Calculated properties

## Th(TeO₃)₂ (P2₁/c), temperature: 300
r2SCAN+rVV10 results
lattice thermal conductivity along c at 300 K by the Boltzmann equation in r2SCAN: 1.29 W/(m K)

## Ba2UO5 (C2/c), temperature: 600
Boltzmann equation in PET-OMat, on a structure that the potential relaxed and DFT didn't results
share of the lattice thermal conductivity that is tunnelling between modes at 600 K by the Boltzmann equation in a learned potential: 24.00 %
share of the heat-carrying phonons' scattering that is by four-phonon collisions at 600 K by the Boltzmann equation in a learned potential: 9.0 %
free path beyond which half of the heat is carried at 600 K by the Boltzmann equation in a learned potential: 10.9 nm
lattice thermal conductivity along a at 600 K by the Boltzmann equation in a learned potential: 1.59 W/(m K)
lattice thermal conductivity along b at 600 K by the Boltzmann equation in a learned potential: 1.50 W/(m K)
lattice thermal conductivity along c at 600 K by the Boltzmann equation in a learned potential: 1.69 W/(m K)

## Ba₂CuWO₆ (C2/m), temperature: 300
hybrid DFT (HSE06) results
remark: without scattering by spins
lattice thermal conductivity in its best direction at 300 K by the Boltzmann equation in HSE06: 1.86 W/(m K)
mean lattice thermal conductivity with one isotope of each element at 300 K by the Boltzmann equation in HSE06: 1.69 W/(m K)
lattice thermal conductivity along a at 300 K by the Boltzmann equation in HSE06: 1.53 W/(m K)
lattice thermal conductivity along b at 300 K by the Boltzmann equation in HSE06: 1.86 W/(m K)
lattice thermal conductivity along c at 300 K by the Boltzmann equation in HSE06: 1.71 W/(m K)

## PbSn₂O₅ (Pbam)
DFT (r2SCAN) results
density: 7.66 g/cm³
energy above competing phases: 63 meV/atom
cohesive energy: 4.60 eV/atom